First-principles data

crystal & symmetry & system & method & result \\
\hline
wurtzite AlN & P63mc & Hf at the Al position adjacent to a N interstitial (Hf_Al–N_i), charge 0, Cs symmetry & DFT-r2SCAN & length of the defect's N-N bond 1.491 angstrom; net spin magnetic moment 0 Bohr magnetons \\
cubic Sc2O3 & Ia-3 & N on O's site next to N on O's site, charge +1, C2 symmetry & DFT-r2SCAN & length of the defect's N-N bond 1.369 angstrom; net spin magnetic moment 1 Bohr magnetons \\
rhombohedral perovskite LaAlO3 & - & N at the O position adjacent to N at the O position (N_O–N_O), charge +3, C1 symmetry & HSE06 at r²SCAN's lattice & length of the defect's N-N bond 1.171 angstrom \\